Calculated properties

BiIn2GaO6 (space group R3); DFT-LDA; theoretical widest gap near the Fermi level: 1.936 eV; theoretical gap between filled and empty levels: 1.936 eV
CsHg2 (space group Fd-3m), neutral Hg interstitial, 24-atom cell, Hg-rich; MACE-MPA-0 (machine-learned potential) (remark: doubtful); defect formation energy: -0.1 eV
chalcopyrite CdSiAs2 (space group I-42d); r²SCAN; volume: 24 Å³/atom
PbAs₂O₆ (space group P3̄1m, trigonal), Ge_As, 1/6 substitution; r²SCAN; lattice constant a: 4.927 Å; lattice constant c: 5.322 Å; mean distance from the doped site to its 6 nearest neighbours: 1.899 Å; change in volume per atom: -2.345 %
tetragonal titanium hydride; RPBE; density of states within about 0.4 eV of the Fermi level: 0.426 states/eV per atom
Al₃P₂As (space group Imm2, orthorhombic); r²SCAN; theoretical band gap: 1.8 eV
Nb₂W₃C₂N₃ (space group P3m1, trigonal), Hf_Nb (next to 6 C), with 25% hafnium; GGA-PBE; density of states within about 0.4 eV of the Fermi level: 0.284 states/eV per atom
KAgTe (space group P4/nmm, tetragonal), neutral V_Ag, 24-atom supercell; r²SCAN; theoretical widest gap near the Fermi level: 1.447 eV; theoretical gap between filled and empty levels: 0.000 eV
ordered W₀.₅Mo₀.₅Te₂ (space group Pmma, orthorhombic); WC (remark: doubtful: it includes the strain energy of another functional's geometry); energy of formation: -0.1 eV/atom
ordered Hf₀.₂₅Zr₀.₂₅Ti₀.₅S₂ (space group P2, monoclinic); GGA-PBE; bulk modulus: 57 GPa
CsCl-type TaW; rev-vdW-DF2; elastic Debye temperature: 280.1 K
TaMoSSe₃ (space group P3m1, trigonal), neutral V_Mo, 24-atom supercell; PBE+D3(BJ); density of states within about 0.4 eV of the Fermi level: 0.673 states/eV per atom